* H₂* → 2 H* on EtCp/Ir(211) at 2.2 EtCp nm⁻², surface cell area 1.82 nm²: optB88-vdW//rev-vdW-DF2 (remark: the same calculation in rev-vdW-DF2 missed its lab check on clean surfaces' barriers; the saddle is mainly another motion than the bond's breaking) activation barrier from the adsorbed reactant 0.09 eV, reverse activation barrier from the separately adsorbed products 1.21 eV
* reaction IrCl(CO)3* → IrCl(CO)2* + CO* on Si-terminated IrSi(011) (axes b < a < c) precovered with 7.6 Cl per nm², surface cell area 1.57 nm²: RPBE//rev-vdW-DF2 (remark: a bond is so stretched that an adsorbate may be little more than its pieces; the layer rearranges into a higher form than its reference, and a lower one may exist; an adsorbed state may be short-lived; it may split as it lands; the reactant is unbound in this method, so this means little) activation barrier from the adsorbed reactant 0.48 eV
* surface dissociation step CH₂CN* + * → CHCN* + H* on Hf/N-terminated HfN(100): RPBE//rev-vdW-DF2 activation barrier from the adsorbed reactant 1.38 eV
* TiI₄* → TiI₃* + I* on Al-terminated Al₃Ti(110) with 17.1 Al/nm² preadsorbed, surface cell area 1.4 nm²: r²SCAN+rVV10//rev-vdW-DF2 (remark: the same calculation in rev-vdW-DF2 missed its lab check on clean surfaces' barriers; an adsorbed state may be short-lived; it may split as it lands; the saddle has no imaginary mode on a rigid slab) activation barrier from the adsorbed reactant 0.05 eV
* elementary step SiHI₂* + * → SiI₂* + H* on Mo₅Si₃(110) with Si termination: r²SCAN+rVV10//rev-vdW-DF2 (remark: the same calculation in rev-vdW-DF2 missed its lab check) activation barrier from the adsorbed reactant 0.69 eV
* the reaction Rh(EtCp)(cod)* → Rh(cod)* + (EtCp)* on Rh(100), cod: 1,5-cyclooctadiene: rev-vdW-DF2 (remark: this method missed its lab check; an adsorbed state has a lower form, perhaps behind a barrier; only an estimate, as no saddle converged) activation barrier from the adsorbed reactant 0.37 eV
* the reaction Al(CH3)ClF* → AlClF* + CH3* on Al-terminated D023-ZrAl3(110): r²SCAN+rVV10//rev-vdW-DF2 (remark: the same calculation in rev-vdW-DF2 missed its lab check; the top lies below the separated reactants or products) activation barrier from the adsorbed reactant 0.35 eV, energy of the transition state relative to the gas-phase reactant -1.83 eV
* reaction MoO2(acac)2* → MoO(acac)2* + O* on Mo(321), acac: acetylacetonate: RPBE//rev-vdW-DF2 (remark: the barrier may be far too high, as the path may not begin at the reactant's lowest pose) activation barrier from the adsorbed reactant 0.52 eV, energy of the transition state relative to the gas-phase reactant -3.02 eV
* reaction Ni(CH2CHCH2)(Cp)* → Ni(CH2CHCH2)* + (Cp)* on Si-terminated NiSi2(111) precovered with 5.2 I per nm², surface cell area 1.15 nm²: RPBE//rev-vdW-DF2 (remark: DFT didn't follow the whole path; the reactant is unbound in this method, so this means little) activation barrier from the adsorbed reactant 1.67 eV
* N₂O* → NO* + N* on Ru(0001) precovered with 4.9 C₂H₅/nm², surface cell area 1.02 nm²: r²SCAN+rVV10//rev-vdW-DF2 (remark: the same calculation in rev-vdW-DF2 missed its lab check on clean surfaces' barriers; the layer has a lower arrangement that the search missed; the layer rearranges into a higher form than its reference, and a lower one may exist; the search may have missed a lower arrangement of the layer) activation barrier from the adsorbed reactant 0.17 eV, reverse activation barrier from the separately adsorbed products 2.43 eV, energy of the transition state less that on the clean surface, both relative to the gas 0.04 eV
* reaction Me-amd* → CH3CNCH3* + CH3N* on Al/Cu-terminated θ-CuAl2(101), Me-amd: N,N'-dimethylacetamidinate: r²SCAN+rVV10//rev-vdW-DF2 (remark: the same calculation in rev-vdW-DF2 missed its lab check) activation barrier from the adsorbed reactant 1.15 eV
* SiH₃SiHSiH₃* → SiH₃SiH* + SiH₃* on the Si-terminated HfSi(210) surface (b < c < a): RPBE//rev-vdW-DF2 activation barrier from the adsorbed reactant 0.62 eV